{"compound": "alpha-cristobalite SiO2 (101) surface, single silanol coverage 4.9 /nm²", "system": "reaction O-Co(EtCp)* + H2O → O-Co(OH)* + EtCpH (co-reactant's ligand exchange; following O-H* + Co(EtCp)2 → O-Co(EtCp)* + EtCpH; the grafted Co is bonded to one O and one OH of the surface), 1.63 nm² slab cell", "method": "HSE06-D3(BJ)//r2SCAN+rVV10", "remark": "r2SCAN+rVV10 missed its lab check on barriers; a spin crossing wasn't calculated", "transition-state energy relative to the separated reactants [eV]": 0.27, "reverse activation energy from the adsorbed products [eV]": 0.53}
{"compound": "amorphous-phase GeSe2", "system": "reaction Se-Se + HCl → Se-Cl + H-Se of one molecule with one Se-Se bond, at one 2.34 Å bond picked for a low transition state and for a low product, with the attacked Se bonded to 1 Se and 1 Ge, and the leaving Se to 1 Se and 1 Ge at an angle of 101° to the bond", "method": "PBE0-D3(BJ) on r2SCAN+rVV10 geometries", "remark": "barely checked against measurements; a learned potential made the glass; other bonds change too; probably about 0.2 eV too low, to judge by coupled cluster on molecules; the highest of 2 saddles; the attacked bond doesn't fully break; counted from a lower form of the glass", "ETS (vs. free gas + empty glass) [eV]": 1.09}
{"compound": "amorphous-phase CaMgSi2O6", "system": "reaction Ca-O + HF → Ca-F + H-O of one molecule with one Ca-O bond, one representative site: d(Ca–O) = 2.43 Å, attacked Ca neighbors 7 O, leaving O neighbors 1 Si + 3 Ca, ∠Ca–O–X = 105°, 110°, 117° from this bond", "method": "r2SCAN on r2SCAN+rVV10 geometries", "remark": "barely checked against measurements; a learned potential made the glass; other bonds change too; probably about 0.2 eV too low, to judge by coupled cluster on molecules; the search is unsure in glasses with a metal", "ETS (vs. free gas + empty glass) [eV]": 0.25, "barrier height from the molecule's lowest-energy configuration adjacent to the bond [eV]": 0.81}
{"compound": "amorphous As2Se3", "system": "reaction Se-Se + HCl → Se-Cl + H-Se of one molecule with one Se-Se bond, at one 2.35 Å bond picked as typical, with the attacked Se bonded to 1 Se and 1 As, and the leaving Se to 1 Se and 1 As at an angle of 103° to the bond", "method": "rev-vdW-DF2 on r2SCAN+rVV10 geometries", "remark": "barely checked against measurements; a learned potential made the glass; other bonds change too; probably about 0.2 eV too low, to judge by coupled cluster on molecules", "ETS (vs. free gas + empty glass) [eV]": 1.17, "barrier height from the molecule's lowest-energy configuration adjacent to the bond [eV]": 1.39}
{"compound": "amorphous-phase Hf2Si2O5N2", "system": "reaction Si-N + HBr → Si-Br + H-N of one molecule with one Si-N bond, at one 1.75 Å bond picked for a low transition state and as typical, with the attacked Si bonded to 2 O and 2 N, and the leaving N to 3 Si at angles of 110° and 120° to the bond", "method": "rev-vdW-DF2 on r2SCAN+rVV10 geometries", "remark": "barely checked against measurements; a learned potential made the glass; other bonds change too; probably about 0.2 eV too low, to judge by coupled cluster on molecules; the search is unsure in glasses with a metal; the attacked bond doesn't fully break; a higher saddle may lie on the way", "ETS (vs. free gas + empty glass) [eV]": 1.89}
{"compound": "amorphous Si36O75H6 cell representing SiO2 with one OH per six silicon atoms", "system": "reaction Si-O + H2S → Si-SH + H-O of one molecule with one Si-O bond, mean of representative bonds, n = 3", "method": "r2SCAN on r2SCAN+rVV10 geometries", "remark": "barely checked against measurements; the glass is a bond-switching model; probably about 0.2 eV too low, to judge by coupled cluster on molecules; at some sites the attacked bond doesn't fully break", "ETS (vs. free gas + empty glass) [eV]": 2.57, "barrier height from the molecule's lowest-energy configuration adjacent to the bond [eV]": 2.38}
{"compound": "amorphous-phase GeSe", "system": "reaction Ge-Ge + H2S → Ge-SH + H-Ge of one molecule with one Ge-Ge bond, mean of representative bonds, n = 3", "method": "PBE0-D3(BJ) on r2SCAN+rVV10 geometries", "remark": "barely checked against measurements; a learned potential made the glass; probably about 0.2 eV too low, to judge by coupled cluster on molecules; many such bonds gave no path; at some sites the attacked bond doesn't fully break; at some sites it includes a lasting rearrangement of the glass", "ETS (vs. free gas + empty glass) [eV]": 1.60}